Task: estimate the PBE result for YNbO4 [P-4m2].
Answer: mh* (harmonic average over directions) 1.459 m_e

Q: What does rev-vdW-DF2 give for tetragonal Pb2ZrTiO6 [P4mm, #99] (-2% biaxial strain in the (100) plane)?
A: The mh* (harmonic average over directions) is 0.523 m_e, the E_strain is 7.617 meV per atom and the average in-plane stress (σxx + σyy)/2 (tensile > 0) is -4.571 GPa.

Q: What does LDA give for Sc2YInO6 [R3] (+1.5% biaxial strain in the (0001) plane, other dimensions held) (remark: doubtful)?
A: The mh* (harmonic average over directions) is 2.629 m_e.

Task: estimate the LDA result for trigonal Al4Se3S [P3m1, #156].
Answer: mh* (harmonic average over directions) 0.429 m_e

Task: estimate the GFN1-xTB (tight binding) result for trigonal SnSi4C5 [P3m1, #156] (-2% uniaxial strain along [1-100]).
Answer: mh* (harmonic average over directions) 1.111 m_e, E_strain 5.128 meV per atom and uniaxial stress (tension positive) -7.065 GPa

Q: What does PBE give for orthorhombic BaSr2Ti3O9 [Cmmm, #65] (remark: doubtful)?
A: The mh* (harmonic average over directions) is 1.153 m_e.

Q: What does PBE+D3(BJ) give for W4Se5Te3 [Cm] (+0.8% biaxial strain in the (100) plane)?
A: The mh* (harmonic average over directions) is 0.957 m_e, the E_strain is 1.627 meV per atom and the average in-plane stress (σxx + σyy)/2 (tensile > 0) is 1.542 GPa.

Task: estimate the PBEsol result for cotunnite-type CaH2 [Pnma, #62].
Answer: mh* (harmonic average over directions) 1.698 m_e

Task: estimate the r2SCAN result for orthorhombic Sr2HfZrO6 [Pmm2, #25] (on the lattice of Sr2HfTiO6) (remark: doubtful).
Answer: mh* (harmonic average over directions) 1.207 m_e

Task: estimate the rSCAN result for orthorhombic In6AlGaSe8 [Amm2, #38] (on the lattice of In6AlGaTe8).
Answer: mh* (harmonic average over directions) 0.713 m_e

Q: What does PBE give for monoclinic Sn2GeSiO8 [P2/m, #10] (+0.75% biaxial strain in the (001) plane)?
A: The mh* (harmonic average over directions) is 1.525 m_e, the E_strain is 1.163 meV per atom and the average in-plane stress (σxx + σyy)/2 (tensile > 0) is 2.362 GPa.

Task: estimate the PBEsol result for ReO3-type WO3 (remark: doubtful).
Answer: mh* (harmonic average over directions) 1.671 m_e

Q: What does r2SCAN+D3(BJ) give for In4Se3S [R3m] (at 2 GPa)?
A: The mh* (harmonic average over directions) is 0.191 m_e.

Q: What does r2SCAN give for tetragonal HfGeO4 [P-4m2, #115] (at 16 GPa) (remark: doubtful)?
A: The mh* (harmonic average over directions) is 1.504 m_e.

Task: estimate the PBEsol result for thortveitite-type In2Ge2O7 [C2/m] (-1% uniaxial strain along [010]).
Answer: mh* (harmonic average over directions) 1.177 m_e, E_strain 0.424 meV per atom and uniaxial stress (tension positive) -0.868 GPa

Q: What does PBEsol give for rhombohedral Ge3Si3N8 [R3, #146] (remark: doubtful)?
A: The mh* (harmonic average over directions) is 1.473 m_e.

Task: estimate the rev-vdW-DF2 result for MgGeSn4O6 [P4mm].
Answer: mh* (harmonic average over directions) 1.568 m_e

Q: What does r2SCAN give for Hf2GeO6 [P-3m1]?
A: The mh* (harmonic average over directions) is 0.984 m_e.

Task: estimate the PBE+D3(BJ) result for hexagonal MoSeTe [P-6m2, #187] (+1% biaxial strain in the (0001) plane).
Answer: mh* (harmonic average over directions) 0.988 m_e, E_strain 2.299 meV per atom and average in-plane stress (σxx + σyy)/2 (tensile > 0) 1.828 GPa

Task: estimate the PBE+rVV10L result for HfZr3S8 [C2/c].
Answer: mh* (harmonic average over directions) 0.326 m_e

Task: estimate the revPBE result for Zn2Ta2O7 [Fd-3m].
Answer: mh* (harmonic average over directions) 1.332 m_e

Task: estimate the PBEsol+D3(BJ) result for orthorhombic Al3PAs2 [Imm2, #44].
Answer: mh* (harmonic average over directions) 0.274 m_e, G_Hill 41.14 GPa, isotropic Young's modulus in the Voigt–Reuss–Hill (VRH) scheme 105.2 GPa, νH 0.278 and empirical-model Hv 6.213 GPa

Task: estimate the LDA result for h-BN (remark: doubtful).
Answer: mh* (harmonic average over directions) 0.939 m_e

Task: estimate the vdW-DF2 result for trigonal HfSeS [P3m1, #156].
Answer: mh* (harmonic average over directions) 0.348 m_e

Task: estimate the WC result for trigonal GeBi3SbS7 [P3m1, #156] (-2% biaxial strain in the (0001) plane).
Answer: mh* (harmonic average over directions) 0.412 m_e

Q: What does GLLB-SC give for an isolated sheet of MoS2 (remark: doubtful)?
A: The mh* (harmonic average over directions) is 2.440 m_e.

Q: What does PBE give for rhombohedral GaAl3PAs3 [R3m, #160] (+2% biaxial strain in the (0001) plane, other dimensions held)?
A: The mh* (harmonic average over directions) is 0.179 m_e, the E_strain is 9.352 meV per atom and the average in-plane stress (σxx + σyy)/2 (tensile > 0) is 3.185 GPa.

Task: estimate the GLLB-SC result for monoclinic MgGeO2 [C2/m, #12] (at 20 GPa).
Answer: mh* (harmonic average over directions) 0.719 m_e

Q: What does SCAN give for tetragonal NaCuCdTe2 [P-4m2, #115]?
A: The mh* (harmonic average over directions) is 0.211 m_e.

Q: What does PBEsol give for rhombohedral YSc3InN5 [R3m, #160]?
A: The mh* (harmonic average over directions) is 0.396 m_e.

Q: What does PBEsol give for trigonal BiInGa2O6 [P-3m1, #164]?
A: The mh* (harmonic average over directions) is 2.019 m_e.

Task: estimate the r2SCAN result for monoclinic AlB5P6 [Cm, #8].
Answer: mh* (harmonic average over directions) 0.382 m_e